| formula | symmetry | system | functional | result |
|---|---|---|---|---|
| Ti2MoB4C | P-6m2, #187 | - | r²SCAN | D_calc 5.74 g cm⁻³; ΔE vs. competing phases 46 meV/atom; cohesive energy (E_coh) 6.75 eV per atom; electronic DOS g(EF) 0.21 per eV per atom |
| NaSr3SiS3 | I-43m, #217 | V_{S}⁰, sulfur chemical potential at its upper limit | r²SCAN | defect formation energy 5.09 eV |
| Ta-Ru-Be compound TaRuBe2 | Fm-3m, #225 | - | r²SCAN | volume per atom 11.8 A^3/atom |
| bismuth aluminum tungsten oxide BiAlWO6 | P21/c, #14 | - | r²SCAN | volume per atom 12.0 A^3/atom |